Simulation summary

CoPt<sub>2</sub>Ni(110) in Pmmm, film 4.3 angstroms in thickness by DFT-PBEsol → mean distance to the nearest neighbour 2.530 Å, distance between the film's outermost nuclei 2.164 Å, shortest distance between two atoms 2.486 Å
WSiGe(010) in Pmmn, film 8.0 angstroms in thickness by PET-OMat-S (machine-learned potential) → surface energy 1.65 J/m²
B2 cobalt aluminide, neutral O<sub>i</sub> center, 32-site supercell, μ_Co at the Co-rich limit by DFT-PBE (remark: doubtful) → formation energy 0.18 eV
Hf<sub>2</sub>Zr<sub>3</sub>C<sub>2</sub>N<sub>3</sub>(010) in Immm, film 4.6 angstroms in thickness by DFT-PBEsol → work function 2.59 eV
tetrataenite (NiFe), (101) slab, film 8.2 angstroms in thickness by DFT-PBE → work function 4.87 eV
LaCuSb<sub>2</sub> in P4/nmm by DFT-PBEsol → formation energy -0.76 eV per atom
Fe in Fm-3m, (001) surface, 18.7 Å film by DFT-PBE (remark: doubtful) → density of states within about 0.2 eV of the Fermi level 1.800 states/eV per atom
ordered Ga<sub>0.5</sub>Al<sub>0.5</sub>P<sub>0.5</sub>Sb<sub>0.5</sub>(11-20) in R3m, film 8.2 angstroms in thickness by DFT-PBEsol → ionization energy 5.03 eV
AlAs2Ga4InP4 in Cm by DFT-PBEsol → hole mass (harmonic mean over directions) 0.190 m_e, shear modulus (Hill average) 44.27 GPa, Young's modulus (Hill average) 111.3 GPa, highest zone-centre vibration of the computed cell 406.8 cm⁻¹, energy of mixing from InGa2P2As and AlGa2P2As in the Imm2 structure 3.016 meV/atom
Sb<sub>2</sub>OS<sub>2</sub> (antimony oxysulfide), nanosheet by HSE06+D3(BJ) → ionization energy 5.92 eV
IrAl, thin film exposing the (110) face, approx. thickness 11 Å, Ga instead of the outermost Al by rev-vdW-DF2 → work function 5.21 eV
BiSb5Se3Te6 in Cm, sheet, 1 layer by PBE+D3(BJ) → hole mass (harmonic mean over directions) 0.228 m_e
WTe2, Br substituting for Te (site 1 of 2) in a sheet, 6.25% Br by DFT-PBE → work function 4.27 eV
α-Sn in Fd-3m, neutral Sn vacancy, 32-atom cell by DFT (LDA) → density of states within about 0.4 eV of the Fermi level 0.327 states/eV per atom
ordered Sc<sub>0.5</sub>In<sub>0.25</sub>Ga<sub>0.25</sub>N in R-3m, neutral Vac<sub>N</sub> center (next to 3 Ga and 3 Sc), supercell size: 32 atoms, reference: pure elements by DFT (LDA) (remark: doubtful: it includes the strain energy of another functional's geometry) → formation energy 3.70 eV
B2 RhAl in Pm-3m, (110) surface, 4.2 Å film by DFT (r2SCAN) → work function 4.84 eV